formula & symmetry & theory & remark & effective mass of electrons [mₑ] \\
\hline
Cd2HgSTe2 & Imm2 & r2SCAN & - & 0.06 \\
monoclinic Ba2SnI6 & C2/m, #12 & rVV10 & - & 0.69 \\
rhombohedral Pb5SSe3Te & R3m, #160 & LDA & doubtful & 0.11 \\
monoclinic Bi6S2Se2Te5 & C2/m, #12 & rVV10 & - & 0.11 \\